Calculated properties

According to r2SCAN+SOC, Sr2ThLi2Te5 in C2/m has a harmonic average of the effective mass of holes over crystal directions of 0.478 m_0.

According to PBEsol, rhombohedral IrCsS2 in R3m, no. 160 (remark: without LO-TO splitting) has a highest-frequency Γ mode without LO–TO splitting of 340 cm-1.

According to PET-MAD-S 1.6 (machine-learned potential), orthorhombic PdPtRuNb in Pmmm, no. 47 has a volume of 15.1 A^3/atom.

At the PBEsol+DMFT level, orthorhombic CrCuO2 in Cmcm, no. 63 shows a largest persistent d-electron local moment in the paramagnet of 2.890 μ_B and a largest equal-time local magnetic moment of any d shell of 3.041 μ_B.

At the PBEsol level, monoclinic ZrBa2Li2Se3S2 in C2/m, no. 12 (remark: doubtful: the cell and its end members may not have kept one structure) shows an energy relative to the composition-weighted average of Li2Ba2ZrS5 and Li2Ba2ZrSe5 in their C2/m forms of 14.29 meV atom⁻¹.

According to PBEsol, monoclinic SnCdNa2S3Se in Cm, no. 8 has a VRH shear modulus G of 6.82 GPa, a Young's modulus E in the Hill approximation of 19.18 GPa, a maximum zone-centre vibrational frequency of the computational cell of 334.1 cm-1, a Poisson's ratio from the Hill-averaged bulk and shear moduli of 0.407, a polycrystalline P-wave velocity of 3.549 km/s and a transverse wave speed cT in a polycrystalline solid of 1.407 km/s.

At the r2SCAN+rVV10 level, monoclinic K4RbF5 in C2/m, no. 12 shows a volume of 19.1 A^3/atom.

According to BEEF-vdW, orthorhombic In4SrBaS4Se4 in C222, no. 21 (at 4 GPa) has a volume of 27.1 A^3/atom.

At the PBEsol level, HfW2MoSi4 in Pm shows an elastic Debye temperature θD of 432.3 K.

At the HSE06 level, AgTlI2 in I4/mcm (at 1 GPa) shows a calculated bandgap of 2.08 eV.

At the PBEsol level, tetragonal SnLaZn in P4/nmm, no. 129 shows a bulk elastic modulus of 64 GPa.

At the r2SCAN level, tetragonal AgTi2ZrN in P4/mmm, no. 123 shows a unit-cell parameter a of 4.153 Å, a unit-cell parameter c of 4.451 Å, a crystal density of 6.680 g/cc, an avg. NN distance rNN of 2.278 Å, a minimum first-shell distance around Ag of 2.937 Å and a distance from Ag to its farthest first-shell neighbor of 3.044 Å.

According to PBEsol, Li2LuBiTe4 in P2/m has an εs of 37.4.

According to HSE12s, orthorhombic AlZn2Cu in Pmm2, no. 25 has a calculated bandgap of 0.00 eV.

At the r2SCAN level, tetragonal Ga2At3 in I41/amd, no. 141 ((110) biaxial strain, ε = -1.5%) (remark: without LO-TO splitting) shows a highest-frequency Γ mode without LO–TO splitting of 107 cm-1.

At the MACE-MPA-0 (machine-learned potential) level, Gd2CoIr5Pt4 in Immm shows a ΔEf of -0.45 eV per atom.

According to PBEsol on HSE06 bands + spin-orbit coupling, cubic Mg3NSb in Pm-3m, no. 221 (at 15 GPa) has a direction-averaged μe at room temperature of 505.1 cm²/Vs and a directionally averaged hole mobility at room temperature of 428.0 cm²/Vs.

At the rVV10 level, tetragonal CdIn2F4 in I4/mmm, no. 139 shows a volume of 17.4 A^3/atom.

At the PBEsol level, hexagonal InTi4N2S in P-6m2, no. 187 shows a volume of 12.9 A^3/atom.

At the vdW-DF level, hexagonal HgSnSeTe in P63mc, no. 186 shows a volume of 38.1 A^3/atom.

At the SG4 level, orthorhombic ZnNb2Ti3 in Cmmm, no. 65 shows a calculated bandgap of 0.00 eV.

According to rVV10, HfPt3S8 in P-3m1 has an effective mass of electrons of 0.60 m_0.

According to HSE12, rhombohedral ScK3Cl6 in R-3, no. 148 (uniaxial [0001] strain of +2.4%) has a volume of 31.4 A^3/atom.

According to PBEsol, orthorhombic PtPdRb4H4 in Cmmm, no. 65 has a ΔEf of -0.24 eV per atom.